First-principles data

| Crystal | Symmetry | Theory | Result |
|---|---|---|---|
| Nd2AlTiO5N | P2_1/m, no. 11 | r²SCAN+rVV10 | crystallographic density Dx 6.75 g/cm3; ΔE vs. competing phases 26 meV per atom |
| Sc2SnTe | R-3m, no. 166 | r²SCAN+rVV10 | crystallographic density Dx 5.48 g/cm3; ΔE vs. competing phases 41 meV per atom; cohesive energy of the solid 4.63 eV atom⁻¹; total density of states (TDOS) at EF 0.19 per eV per atom |